First-principles data

Crystal; Space group; Theory; Remark; Energy difference ΔE with respect to the Pmn21 phase [meV per atom]
GaAlN₂; Pm, #6; PBE+D3(BJ); doubtful: it includes the strain energy of another functional's geometry; 0.88